{"formula": "Sc6Y2CN", "sg": "Fm-3m, No. 225", "xc": "GGA-PBE", "density [g/cm3]": 3.836, "average nearest-neighbor distance [Å]": 2.514, "length of lattice vector a [Å]": 9.360, "average distance from the Y site to its 12 nearest neighbors [Å]": 3.309}
{"formula": "PtNiGe2", "sg": "Pmn2_1, No. 31", "case": "biaxially strained by -0.5% in the (001) plane", "xc": "PET-OMat-S (machine-learned potential)", "strain energy per atom [meV/atom]": 0.426, "average of the two in-plane principal stresses (tension taken as positive) [GPa]": -0.907}
{"formula": "vacancy-ordered double perovskite cesium hexachlorostannate", "case": "biaxially strained by +2.4% in the (001) plane", "xc": "GGA-PBEsol", "electron band mass [m₀]": 0.58}
{"formula": "ordered Mg0.2Zn0.8O", "sg": "Imm2, No. 44", "case": "uniaxially strained by +2.4% along [010], zero transverse strain", "xc": "r²SCAN", "remark": "doubtful", "hole effective mass (harmonic mean over directions) [m₀]": 0.708}
{"formula": "ordered Ba0.5Sr0.5O", "sg": "R-3m, No. 166", "case": "cell parameters taken from BaHgO2", "xc": "MACE-MPA-0 (machine-learned potential)", "C11 [GPa]": 40.62, "C12 [GPa]": 33.27, "C13 [GPa]": 49.33, "C33 [GPa]": 126.3, "C44 [GPa]": -77.33}
{"formula": "ZrN (zirconium nitride)", "sg": "P6_3/mmc, No. 194", "xc": "TPSS", "remark": "doubtful", "average DOS within approximately ±0.2 eV of the Fermi level [states/eV per atom]": 0.432, "average Fermi velocity [10⁵ m/s]": 6.119}
{"formula": "NbWO4", "sg": "Cmmm, No. 65", "case": "biaxially strained by -1.6% in the (100) plane", "xc": "PET-MAD-S 1.6 (machine-learned potential)", "strain energy per atom [meV/atom]": 11.26, "average of the two in-plane principal stresses (tension taken as positive) [GPa]": -10.54}
{"formula": "half-Heusler YPdBi", "sg": "F-43m", "xc": "LDA", "arithmetic mean of the Voigt and Reuss shear moduli [GPa]": 44.09, "Hill Young's modulus EH [GPa]": 114.3, "C11 [GPa]": 151.2, "C12 [GPa]": 64.69, "C44 [GPa]": 44.68, "polycrystalline Poisson's ratio ν (Hill average)": 0.296}